formula & space group & system & experimental value & functional & computed energy gap [eV] \\
\hline
Ga$_3$PAs$_2$ & Imm2 & - & - & LDA & 0.35 \\
Ge4H & - & sheet, with Br for the outermost H & - & HSE06 & 0.84 \\
Li$_4$AlGa$_3$O$_8$ & P1 & - & - & HSE06@PBE & 5.45 \\
Ni3Al4 & C2/m & (001) surface, 18.6 Å film & - & LDA & 0.00 \\
TiBrCl & P4/nmm & - & - & HSE06 & 3.34 \\
Hf$_4$PtCd & C2/m & - & - & PBEsol & 0.00 \\
TaNi$_3$ & Pmmn & (100) surface, 8.5 Å film & - & r2SCAN & 0.00 \\
wurtzite ZnO & P63mc & (10-10) surface, 5.6 Å film & bulk ZnO (P63mc): band gap 3.2 eV (bulk) & HSE06@PBE & 2.99 \\